Computed values

zinc-blende gallium arsenide (F-43m), Cl-for-As substitution, charge +1, spin 1/2, about C3v symmetry, nucleus: As with 4 Ga at 2.45 to 2.46 Å, 8.39 Å from the atom with the most spin, mean of 6 alike
functional: DD-PBE0 on HSE06 geometries
remark: this charge is never the stable one; the isotropic part lacks core polarization
isotropic ⁷⁵As hyperfine coupling a: 10.8 MHz
axial ⁷⁵As hyperfine coupling b (A∥ = a + 2b): 0.33 MHz